DFT (r2SCAN) run on Ba₂Nb₅O₉ (No. 123) finished: shear modulus = 116 GPa, Young's modulus of elasticity = 290 GPa
DFT (r2SCAN) run on M-type LuO₄Ta finished: shear modulus = 79 GPa, Young's modulus of elasticity = 207 GPa
r2SCAN+rVV10 run on B₁₂Y (No. 225) finished: shear modulus = 213 GPa, Young's modulus of elasticity = 486 GPa
DFT (r2SCAN) run on TaW (Fd-3m) finished: shear modulus = 75 GPa, Young's modulus of elasticity = 205 GPa
r2SCAN+U run on Li12MgFe3(HPO4)4(PO4)4 (P-1) finished: shear modulus = 46 GPa, Young's modulus of elasticity = 116 GPa
DFT (r2SCAN) run on BMoNb (No. 63) finished: shear modulus = 162 GPa, Young's modulus of elasticity = 404 GPa
DFT (r2SCAN) run on MgO₃Zr (No. 148) finished: shear modulus = 77 GPa, Young's modulus of elasticity = 198 GPa
DFT (r2SCAN) run on perovskite-type BLaRh₃ finished: shear modulus = 69 GPa, Young's modulus of elasticity = 183 GPa
DFT-PBEsol run on AuGa (No. 62) finished: shear modulus = 27 GPa, Young's modulus of elasticity = 74 GPa
DFT (r2SCAN) run on triclinic Ag₂Mo₂O₇ finished: shear modulus = 18 GPa, Young's modulus of elasticity = 49 GPa
r2SCAN+rVV10 run on CuLaSb₂ (No. 129) finished: shear modulus = 31 GPa, Young's modulus of elasticity = 82 GPa
DFT (r2SCAN) run on PrRh₂Zn₄ (No. 136) finished: shear modulus = 27 GPa, Young's modulus of elasticity = 75 GPa
DFT (r2SCAN) run on CGa₂Zr₆ (No. 14) finished: shear modulus = 53 GPa, Young's modulus of elasticity = 137 GPa
DFT (r2SCAN) run on AlCu₆Li₃ (No. 11) finished: shear modulus = 37 GPa, Young's modulus of elasticity = 95 GPa
r2SCAN+rVV10 run on TbIrIn (P-62m) finished: shear modulus = 41 GPa, Young's modulus of elasticity = 110 GPa
r2SCAN+U run on FeLa₃O₆ (No. 36) finished: shear modulus = 47 GPa, Young's modulus of elasticity = 125 GPa
r2SCAN+D4 run on CEr₂I₂ (No. 164) finished: shear modulus = 22 GPa, Young's modulus of elasticity = 54 GPa
DFT (r2SCAN) run on Ge₃Sc₄ (No. 220) finished: shear modulus = 55 GPa, Young's modulus of elasticity = 137 GPa
DFT (r2SCAN) run on Pd₃Sn₄ (No. 12) finished: shear modulus = 36 GPa, Young's modulus of elasticity = 97 GPa
r2SCAN+rVV10 run on S₂Sn (No. 140) finished: shear modulus = 24 GPa, Young's modulus of elasticity = 63 GPa
r2SCAN+rVV10 run on CsAlSe2 (C2/c) finished: shear modulus = 14 GPa, Young's modulus of elasticity = 36 GPa
r2SCAN+rVV10 run on PdSSn (No. 198) finished: shear modulus = 51 GPa, Young's modulus of elasticity = 133 GPa
DFT (r2SCAN) run on AgCaGa (No. 187) finished: shear modulus = 28 GPa, Young's modulus of elasticity = 71 GPa
r2SCAN+rVV10 run on CdSc₆Te₂ (No. 189) finished: shear modulus = 44 GPa, Young's modulus of elasticity = 111 GPa